{"formula": "triclinic Li12BiFe4O3(HPO4)3(PO4)4(OH)", "sg": "P1", "xc": "r²SCAN+U", "volume [Å³ per atom]": 10.1}
{"formula": "orthorhombic MgPd2Si", "sg": "Pnma", "xc": "r²SCAN", "volume [Å³ per atom]": 15.6}
{"formula": "Mg2Ag5Al", "sg": "Pbam", "xc": "RPBE", "RPBE-calculated hydrogen adsorption energy ΔE_H* [eV]": 0.15}
{"formula": "triclinic SbPS4", "sg": "P-1", "xc": "DD-RSH-CAM with r²SCAN's spin-orbit coupling", "computed electronic band gap [eV]": 3.17}
{"formula": "hexagonal IrB", "sg": "P-6m2", "xc": "r²SCAN", "ρ_calc [g/cm3]": 15.67, "formation energy with respect to competing phases [meV atom⁻¹]": 46, "E_coh per atom [eV/atom]": 6.87, "electronic DOS g(EF) [per eV per atom]": 0.41}
{"formula": "trigonal Pt3Be2", "sg": "P-3m1", "xc": "r²SCAN", "shear modulus [GPa]": 79, "Young's modulus [GPa]": 211}
{"formula": "CsZnPO4", "sg": "Pna21", "xc": "NEVPT2", "Co(II) ⁴T1(F) d–d band energy [eV]": 0.886, "⁴T1(P) crystal-field transition energy of divalent cobalt [eV]": 2.50}
{"formula": "triclinic Ag16In15TaTe24Se8", "sg": "P1", "xc": "r²SCAN+rVV10", "bulk elastic modulus [GPa]": 46}